compound & space group & theory & remark & magnetic moment per atom [μB per atom] \\
\hline
MnCo$_2$ & #65 & DFT (r2SCAN) & - & 2.30 \\
TlMn$_3$AlO$_8$ & #166 & r²SCAN+rVV10 & the magnetic order is undecided & 0.69 \\
CaFeSn & #129 & DFT (r2SCAN) & - & 0.00 \\
BaSrCd(CN)6 & P1 & DFT (r2SCAN) & - & 0.00 \\
RbCuZrS$_3$ & #11 & r²SCAN+rVV10 & - & 0.00 \\
Lu$_3$O$_4$Cl & #123 & DFT (r2SCAN) & - & 0.00 \\
UO$_2$I$_2$ & #65 & HSE06+D3 & - & 0.00 \\
CeZr2O6 & P42/nmc & DFT (r2SCAN) & - & 0.00 \\
CaAg$_3$PS & #216 & r²SCAN+rVV10 & - & 0.00 \\
TiNbN$_2$ & #160 & DFT (r2SCAN) & - & 0.00 \\
Rb$_2$SbCl$_6$ & #123 & DFT-PBE & - & 0.00 \\
Pa$_3$Au & #66 & DFT (r2SCAN) & - & 0.00 \\
CsCuCdSe$_2$ & #119 & r²SCAN+rVV10 & - & 0.00 \\
RbMn$_2$AsS & #107 & r²SCAN+rVV10 & - & 0.00 \\
LiSmS$_2$ & #186 & vdW-DF-cx & 4f moments left out & 0.00 \\
CoF$_3$ & #1 & r²SCAN+U & - & 0.00 \\
CsRb$_2$ScTa$_2$O$_8$ & #164 & DFT (r2SCAN) & - & 0.00 \\
Ba$_3$In$_2$S$_5$Cl$_2$ & #38 & r²SCAN+rVV10 & - & 0.00 \\
Cs2Zn3Se4 & Ibam & DFT-PBE & - & 0.00 \\
LuTaO$_4$ & #14 & DFT (r2SCAN) & - & 0.00 \\
MnTiBr5 & C2/m & r²SCAN+U+rVV10 & - & 0.00 \\
Fr$_{2}$BeOsC$_{6}$N$_{6}$ & Fm$\bar{3}$m & r²SCAN+rVV10 & - & 0.00 \\
NaLiY$_2$Te$_4$ & #74 & DFT (r2SCAN) & - & 0.00 \\
NaMgBi & #129 & DFT-PBE & - & 0.00 \\
WRe3B5 & P63mc & DFT-PBE & - & 0.00 \\
Ca$_3$BN$_3$ & #123 & r²SCANh & - & 0.00 \\
LaMg$_2$FeH$_8$ & #164 & DFT (r2SCAN) & - & 0.00 \\
AlNbO$_4$ & #113 & DFT (r2SCAN) & - & 0.00 \\
Y6Fe7Al5 & R-3m & DFT (r2SCAN) & the magnetic order is undecided & 0.69 \\
NaTiH5 & P4/n & DFT-PBE & - & 0.00 \\
LiMgZrF6 & P312 & DFT (r2SCAN) & - & 0.00 \\
Tl$_2$BiTe & #140 & DFT (r2SCAN) & - & 0.00 \\